{"formula": "ReNiAs", "sg": "F-43m", "case": "on the lattice of ReNiSb", "xc": "DFT-PBE", "N(E) within ~0.2 eV of E_F [states/eV per atom]": 1.408, "mean magnitude of the group velocity on the Fermi surface [10⁵ m/s]": 2.176, "spin polarisation of the electronic states near the Fermi level [%]": -29.13, "maximum spin magnetic moment on a single atom [μB]": 1.359}
{"formula": "chromium(III) nitride", "sg": "Fm-3m", "case": "with the lattice vectors of NbN", "xc": "DFT-PBEsol", "remark": "doubtful", "N(E) within ~0.2 eV of E_F [states/eV per atom]": 0.856}
{"formula": "intermetallic Li2Mg4CoAu", "sg": "R-3m", "case": "-1.2% [0001] uniaxial strain", "xc": "DFT-PBEsol", "N(E) within ~0.2 eV of E_F [states/eV per atom]": 0.529, "E_strain [meV per atom]": 0.885, "longitudinal stress in uniaxial tension (+) or compression (−) [GPa]": -1.437}
{"formula": "intermetallic TiCu", "sg": "P6_3/mmc", "xc": "DFT-PBE", "N(E) within ~0.2 eV of E_F [states/eV per atom]": 1.105, "mean magnitude of the group velocity on the Fermi surface [10⁵ m/s]": 2.878}
{"formula": "NaAlSi (sodium aluminum silicide)", "sg": "P4/nmm", "case": "+1% equibiaxial strain in (110)", "xc": "PBE+D3(BJ)", "N(E) within ~0.2 eV of E_F [states/eV per atom]": 0.140, "E_strain [meV per atom]": 0.984, "mean in-plane stress (negative in compression) [GPa]": 0.764}
{"formula": "MnCo2Ge (manganese cobalt germanide)", "sg": "Fm-3m", "xc": "DFT-PBEsol", "N(E) within ~0.2 eV of E_F [states/eV per atom]": 0.321, "mean magnitude of the group velocity on the Fermi surface [10⁵ m/s]": 5.013, "spin polarisation of the electronic states near the Fermi level [%]": 97.59, "maximum spin magnetic moment on a single atom [μB]": 2.905, "measured": "ordered moment = 3.61 μB (for Mn, spin moment, neutron scattering)"}
{"formula": "Ta2N", "sg": "P-31m", "xc": "DFT-r2SCAN", "N(E) within ~0.2 eV of E_F [states/eV per atom]": 0.317}
{"formula": "LuPd3", "sg": "Pm-3m", "xc": "r2SCAN+rVV10", "remark": "doubtful", "N(E) within ~0.2 eV of E_F [states/eV per atom]": 0.512}
{"formula": "Cr3Ge (chromium germanide)", "sg": "Pm-3m", "case": "under biaxial strain of -2.25% in the (111) plane, other dimensions fixed", "xc": "DFT-r2SCAN", "N(E) within ~0.2 eV of E_F [states/eV per atom]": 1.075, "mean magnitude of the group velocity on the Fermi surface [10⁵ m/s]": 2.840, "E_strain [meV per atom]": 22.84, "mean in-plane stress (negative in compression) [GPa]": -14.00}
{"formula": "Fe2Co2N (iron cobalt nitride)", "sg": "P4/mmm", "xc": "DFT-PBEsol", "N(E) within ~0.2 eV of E_F [states/eV per atom]": 0.913, "spin polarisation of the electronic states near the Fermi level [%]": -44.70, "maximum spin magnetic moment on a single atom [μB]": 2.324}
{"formula": "intermetallic LaCd4", "sg": "I4/mmm", "case": "shear strain of +1.8% between the [100] and [001] directions", "xc": "DFT (LDA)", "N(E) within ~0.2 eV of E_F [states/eV per atom]": 0.733, "E_strain [meV per atom]": 0.832, "τ_shear [GPa]": 0.483}
{"formula": "intermetallic NiCuAl2", "sg": "P4/mmm", "case": "+2% equibiaxial strain in (001)", "xc": "TPSS", "N(E) within ~0.2 eV of E_F [states/eV per atom]": 0.259}
{"formula": "MoNbN2 (molybdenum niobium nitride)", "sg": "P-6m2", "xc": "DFT-PBEsol", "N(E) within ~0.2 eV of E_F [states/eV per atom]": 0.441, "mean magnitude of the group velocity on the Fermi surface [10⁵ m/s]": 4.043}
{"formula": "intermetallic VGa2", "sg": "P6_422", "xc": "PW91", "N(E) within ~0.2 eV of E_F [states/eV per atom]": 0.861}
{"formula": "Fe3AlH (iron aluminum hydride)", "sg": "Pm-3m", "xc": "DFT (LDA)", "N(E) within ~0.2 eV of E_F [states/eV per atom]": 0.978, "spin polarisation of the electronic states near the Fermi level [%]": -58.69, "maximum spin magnetic moment on a single atom [μB]": 1.985}
{"formula": "intermetallic Ag5CuSn2", "sg": "Pm", "case": "under biaxial strain of +3% in the (001) plane, other dimensions fixed", "xc": "DFT-PBE", "remark": "doubtful: the k-mesh, or the interpolation on it, may be too coarse", "N(E) within ~0.2 eV of E_F [states/eV per atom]": 0.296}